Simulation summary

Within PBE+D3, a neutral Au-on-Cu antisite in L12 Cu3Au (Pm-3m) (32-atom cell) is found to have a mean density of states in a window of roughly ±0.4 eV centred on EF of 0.263 states/eV per atom.